First-principles data

| formula | symmetry | case | theory | (11-20) out-of-plane strain [%] |
|---|---|---|---|---|
| Y2NiGe3 | No. 191 | +3% (11-20) biaxial strain | DFT (r2SCAN) | -1.473 |
| MgCd3Zn2S6 | No. 156 | -3% (11-20) biaxial strain | hybrid DFT (HSE06) | 3.397 |